Computed values

DFT-r2SCAN run on wurtzite-derived zinc silicon nitride finished: directionally averaged hole effective mass (harmonic mean) = 1.178 m0